DFT results

Ga3WN5 [P2_1, No. 4] | r²SCAN | theoretical min. direct gap 2.07 eV
TbInSiO5 [C2/c, No. 15] | r²SCAN | mass density 6.15 g/cm3 | formation energy ΔEcp relative to the most competing phases 6 meV atom⁻¹
Li8SiSe6 [I-4, No. 82] | HSEsol | theoretical min. direct gap 3.23 eV | mass density 3.28 g/cm3
PbWO3 [P1] | r²SCAN+U | enthalpy of formation -1.77 eV per atom
Th5CdAs4 [I4/m, No. 87] | r²SCAN+rVV10 | total magnetic moment per atom 0.00 μ_B/atom
Cu2AsF [P6_3/mmc, No. 194] | r²SCAN+rVV10 | total magnetic moment per atom 0.00 μ_B/atom
CrB [Pnma] | r²SCAN | total magnetic moment per atom 0.00 μ_B/atom
HfV2Co [R3m] | r²SCAN | largest atomic magnetic moment 1.34 μ_B | Js 0.00 T | magnitude of the spin polarization at the Fermi level 0.00 %